* YMn2NbO6 (R3, No. 146): DFT (r2SCAN) heat of formation -2.77 eV/atom
* Ni16Be16H (I4/mmm, No. 139), no spin: DFT (r2SCAN) heat of formation -0.42 eV/atom
* MgZn2F6 (P42/mnm, No. 136): DFT (r2SCAN) heat of formation -3.00 eV/atom
* LiSi6N4 (P1, No. 1): DFT (r2SCAN) heat of formation -0.85 eV/atom
* ZnAl2SiN4 (Pnma): DFT (r2SCAN) heat of formation -1.28 eV/atom
* α-NiMoO4 (C2/m, No. 12): r2SCAN+rVV10 heat of formation -1.86 eV/atom; vs experiment: formation enthalpy = -251.3 kcal/mol (298 K)
* BaAu2O2 (I41/amd): DFT (r2SCAN) heat of formation -1.27 eV/atom
* YHf2Re6 (I41/amd, No. 141): DFT (r2SCAN) heat of formation -0.31 eV/atom
* Nb2W5C4O2N2 (P63/mmc, No. 194): DFT (r2SCAN) heat of formation -0.82 eV/atom
* CsPt4InSn4 (P-6m2, No. 187): r2SCAN+rVV10 heat of formation -0.48 eV/atom
* Ga4Ge3O12 (P2/m): hybrid DFT (HSE06) heat of formation -1.82 eV/atom
* CsLa3P2Se2 (R-3m, No. 166): hybrid DFT (HSE06) heat of formation -1.89 eV/atom
* RhIrTa2Te4 (P-1): r2SCAN+rVV10 heat of formation -0.40 eV/atom
* VCo3 (Pm-3m, No. 221): DFT (r2SCAN) heat of formation -0.04 eV/atom
* Na2Sn3GeAs4 (R3m, No. 160): r2SCAN+rVV10 heat of formation -0.28 eV/atom
* TiWO4 (P2/m): r2SCAN+U heat of formation -2.63 eV/atom